Simulation summary

## B2 cobalt aluminide (Pm-3m, no. 221), [111] axis strained uniaxially by -1%
LDA (VWN) results
density of states within about 0.2 eV of the Fermi level: 0.455 states/eV per atom
mean Fermi velocity: 3.142 10⁵ m/s

## monoclinic ordered Si0.5Ge0.5 (P21/m, no. 11), -1% (001) biaxial strain
GFN1-xTB (tight binding) results
lowest optical phonon at the zone centre (negative if imaginary): 67.09 cm⁻¹